Simulation summary

Calculations on an Al–F defect pair (Al_Si–F_C) in 4H-silicon carbide with HSE06 yield a metastable (+2/+1) level relative to the valence band maximum of 1.59 eV, a metastable (+2/+1) level's depth below the conduction band minimum of 1.55 eV, a metastable (+1/0) level relative to the valence band maximum of 1.36 eV and a metastable (+1/0) level's depth below the conduction band minimum of 1.78 eV.